DFT-HSE06 run on a Ge vacancy near the interface of SiO2 on Si0.75Ge0.25(001) strained to Si, 2.1 Å into the Si0.75Ge0.25 from interface 1, at a site bonded to 1 Ge + 3 Si (remark: one site in one model; one charge is only metastable; not converged with the cell's size; this method missed its lab check) finished: optical (vertical) defect level for charge +2 → +1, referenced to the valence band edge of Si₀.₇₅Ge₀.₂₅ = -0.14 eV, Franck-Condon relaxation energy in charge state +1 after the vertical transition from +2 = 0.17 eV, mass-weighted distortion ΔQ (+2/+1) = 2.1 amu^½ Å
DFT-HSE06 run on interstitial H near the interface of pseudomorphic Si0.75Ge0.25 on Si(001), 8.3 Å into the Si0.75Ge0.25 from interface 1, bonded to 2 Si at charge +1, bonded to 1 Si at charge -1 (remark: one site in one model; a metastable level; this method missed its lab check) finished: optical (vertical) defect level for charge +1 → 0, referenced to the valence band edge of Si₀.₇₅Ge₀.₂₅ = 0.75 eV, Franck-Condon relaxation energy in charge state 0 after the vertical transition from +1 = 0.05 eV, optical (vertical) defect level for charge 0 → +1, referenced to the valence band edge of Si₀.₇₅Ge₀.₂₅ = 0.66 eV, Franck-Condon relaxation energy in charge state +1 after the vertical transition from 0 = 0.05 eV, mass-weighted distortion ΔQ (+1/0) = 0.9 amu^½ Å